monoclinic Bi6HfO8(PO4)2 (space group C2) was studied in r²SCAN, where its electron density-of-states effective mass equals 0.73 m_0, its effective conduction band density of states (300 K) equals 1.6e+19 cm⁻³, its energy offset of the second conduction band from the first equals 0.46 eV, its valence-band hole effective mass equals 3.9 m_0, its density-of-states mass md* for holes equals 5.6 m_0 and its effective density of states in the valence band at 300 K equals 3.4e+20 cm⁻³.